Computed values

When rhombohedral HfNbCN (R3m) (+4.5% biaxial strain in the (0001) plane) is calculated with PET-MAD-S 1.6 (machine-learned potential), the strain energy is 59.78 meV/atom and the average in-plane stress (tensile positive) is 18.01 GPa. We ran PET-OMat-S (machine-learned potential) on monoclinic MnSnTa2O8 (C2/m) (+1.6% biaxial strain in the (100) plane) and found that its strain energy is 2.939 meV/atom and its average in-plane stress (tensile positive) is 1.883 GPa. We ran GFN1-xTB (tight binding) on trigonal W2Mo2Se7Te (P3m1) (-4.5% biaxial strain in the (0001) plane, other dimensions held) and found that its strain energy is 48.29 meV/atom and its average in-plane stress (tensile positive) is -10.05 GPa. When monoclinic Sn4S3Se5 (Cm) (-3% biaxial strain in the (010) plane) is calculated with PET-OMAD-S+D3(BJ) (machine-learned potential), the strain energy is 11.06 meV/atom and the average in-plane stress (tensile positive) is -2.724 GPa. We ran spline MEAM (force field) on α-Ta (+3% biaxial strain in the (110) plane) and found that its strain energy is 30.63 meV/atom and its average in-plane stress (tensile positive) is 8.354 GPa. We ran MACE-MPA-0 (machine-learned potential) on NbTi3Si2Ge2 (Pmmm) (+1.5% shear strain between [001] and [010]) and found that its strain energy is 0.180 meV/atom and its shear component of the stress tensor is 0.242 GPa. We ran SevenNet-l3i5 (machine-learned potential) on CrWN2 (P-3m1) (+2% uniaxial strain along [0001], other dimensions held) and found that its strain energy is 11.72 meV/atom and its uniaxial stress (+ tensile, − compressive) is 20.59 GPa. When MgAgAs-type ScAuSn (+3% uniaxial strain along [001], other dimensions held) is calculated with PBE, the strain energy is 7.968 meV/atom and the uniaxial stress (+ tensile, − compressive) is 3.570 GPa. When Hf7ZrN8 (P-6m2) (+1% biaxial strain in the (10-10) plane) is calculated with MACE-MPA-0 (machine-learned potential), the strain energy is 3.895 meV/atom and the average in-plane stress (tensile positive) is 5.206 GPa. When ferroelectric LiTaO3 (R3c) (-3% biaxial strain in the (0001) plane) is calculated with PET-OMat-S (machine-learned potential), the strain energy is 14.54 meV/atom and the average in-plane stress (tensile positive) is -7.521 GPa. When BiCu3S3 (R-3) (-1.6% biaxial strain in the (0001) plane) is calculated with PBEsol, the strain energy is 3.988 meV/atom and the average in-plane stress (tensile positive) is -2.154 GPa. When alpha-Nb2C (Pnma) (+1.6% uniaxial strain along [010], other dimensions held) is calculated with MACE-MPA-0 (machine-learned potential), the strain energy is 3.771 meV/atom and the uniaxial stress (+ tensile, − compressive) is 5.248 GPa.